DFT results

GGA-PBE run on In4Ga3AlN8 (space group Pm) finished: harmonic average of the effective mass of holes over crystal directions = 0.202 m0
LAK run on CaPb₃S₂Se₂ (space group No. 123) finished: harmonic average of the effective mass of holes over crystal directions = 0.137 m0
PW91 run on O₆Pb₂SnZr (space group No. 225) (remark: doubtful) finished: harmonic average of the effective mass of holes over crystal directions = 1.621 m0
PBEsol+D3 run on C₆Ge₅Pb (space group No. 156), lattice parameters set to PbSi₅C₆ values finished: harmonic average of the effective mass of holes over crystal directions = 0.569 m0
GGA-PBE run on ordered Sc₀.₇₅In₀.₂₅N (space group No. 11), uniaxial strain ∥ [100]: +1.5%, transverse dimensions constant finished: harmonic average of the effective mass of holes over crystal directions = 0.651 m0, E_strained − E_unstrained = 2.887 meV atom⁻¹, uniaxial stress (+ tensile, − compressive) = 5.243 GPa
r²SCAN run on defect chalcopyrite CdGa2Se4 (space group I-4), +1% biaxial strain in the (110) plane finished: harmonic average of the effective mass of holes over crystal directions = 0.385 m0, E_strained − E_unstrained = 1.088 meV atom⁻¹, mean in-plane stress (negative in compression) = 0.764 GPa
GGA-PBE run on AlInO₃ (space group No. 155) (remark: doubtful) finished: harmonic average of the effective mass of holes over crystal directions = 1.818 m0
revPBE run on Al₂B₂InN₅ (space group No. 160) finished: harmonic average of the effective mass of holes over crystal directions = 0.710 m0
r²SCAN run on Au₃KS₂ (space group No. 12), +1.5% strain applied along the [001] axis (remark: doubtful) finished: harmonic average of the effective mass of holes over crystal directions = 0.356 m0
GGA-PBEsol run on AlNb₂O₈Sc (space group No. 21), (010) plane strained biaxially by +1.2% (remark: doubtful) finished: harmonic average of the effective mass of holes over crystal directions = 3.320 m0
r²SCAN run on Ba₂BiNbO₆ (space group No. 38) finished: harmonic average of the effective mass of holes over crystal directions = 0.273 m0
GGA-PBEsol run on Cd₆S₃Se₂Te (space group No. 8), uniaxial strain ∥ [001]: -1.5%, transverse dimensions constant (remark: doubtful: the differences between the cells may be largely numerical noise or rounding) finished: harmonic average of the effective mass of holes over crystal directions = 0.231 m0
GGA-PBE run on ordered Na₀.₅Li₀.₅BaAs (space group No. 189) finished: harmonic average of the effective mass of holes over crystal directions = 0.259 m0
GFN1-xTB (tight binding) run on AgBr₂Cu (space group No. 156) (remark: doubtful) finished: harmonic average of the effective mass of holes over crystal directions = 2.822 m0
GGA-PBEsol run on ordered Hg₀.₂₅Zn₀.₇₅S₀.₇₅Se₀.₂₅ (space group No. 156), +1% strain applied along the [11̄00] axis finished: harmonic average of the effective mass of holes over crystal directions = 0.322 m0, E_strained − E_unstrained = 0.377 meV atom⁻¹, uniaxial stress (+ tensile, − compressive) = 0.707 GPa
rev-vdW-DF2 run on O₆Pb₃S (space group No. 63) (remark: doubtful) finished: harmonic average of the effective mass of holes over crystal directions = 4.164 m0
GGA-PBEsol run on Ba₃O₉Ti₂Zr (space group No. 99), 10 GPa (remark: doubtful) finished: harmonic average of the effective mass of holes over crystal directions = 1.207 m0
GGA-PBEsol run on Ca₂GeO₄ (space group No. 14) (remark: doubtful) finished: harmonic average of the effective mass of holes over crystal directions = 7.166 m0
LAK run on GeOP₂Si (space group No. 4), +1.5% (010) biaxial strain, out-of-plane dimension fixed finished: harmonic average of the effective mass of holes over crystal directions = 0.913 m0
rev-vdW-DF2 run on PI3 (space group P63) (remark: doubtful) finished: harmonic average of the effective mass of holes over crystal directions = 1.979 m0
GLLB-SC run on SbI3 (space group P63), -3.6% uniaxial strain along [11-20] finished: harmonic average of the effective mass of holes over crystal directions = 2.277 m0
GGA-PBE run on Bi₃O₇Ta (space group No. 2) finished: harmonic average of the effective mass of holes over crystal directions = 0.982 m0
GFN1-xTB (tight binding) run on Si₁₁Sn (space group No. 8) (remark: doubtful: the gap is so narrow that the bands may be inverted) finished: harmonic average of the effective mass of holes over crystal directions = 0.307 m0
GGA-PBEsol run on ordered In₀.₅Al₀.₅N (space group No. 156), uniaxial strain ∥ [0001]: +3%, transverse dimensions constant finished: harmonic average of the effective mass of holes over crystal directions = 0.300 m0, E_strained − E_unstrained = 11.03 meV atom⁻¹, uniaxial stress (+ tensile, − compressive) = 9.026 GPa
PBE+D3 run on rutile F₂Zn, +1.5% strain applied along the [001] axis (remark: doubtful) finished: harmonic average of the effective mass of holes over crystal directions = 3.309 m0
r²SCAN run on otavite (CCdO₃) (space group No. 167), (101̄0) plane strained biaxially by -0.75% (remark: doubtful) finished: harmonic average of the effective mass of holes over crystal directions = 1.642 m0
GGA-PBEsol run on ordered Mg₀.₅Zn₀.₅O (space group No. 164), -2.4% strain applied along the [112̄0] axis finished: harmonic average of the effective mass of holes over crystal directions = 1.199 m0, E_strained − E_unstrained = 4.480 meV atom⁻¹, uniaxial stress (+ tensile, − compressive) = -6.422 GPa
rev-vdW-DF2 run on BLiS₂ (space group No. 156), +2% strain applied along the [0001] axis (remark: doubtful) finished: harmonic average of the effective mass of holes over crystal directions = 0.859 m0
AM05 run on cubic BaO₃Ti (remark: doubtful) finished: harmonic average of the effective mass of holes over crystal directions = 1.116 m0
DFT-LDA run on ordered NaTa₀.₅Nb₀.₅O₃ (space group No. 146) (remark: doubtful) finished: harmonic average of the effective mass of holes over crystal directions = 3.285 m0
GGA-PBE run on ordered WS₀.₂₅Se₁.₇₅ (space group No. 156), (0001) plane strained biaxially by +2.4% finished: harmonic average of the effective mass of holes over crystal directions = 0.813 m0
GGA-PBE run on Al4PAs3 (space group Amm2) finished: harmonic average of the effective mass of holes over crystal directions = 0.252 m0, G_H = 42.63 GPa, E_VRH = 106.3 GPa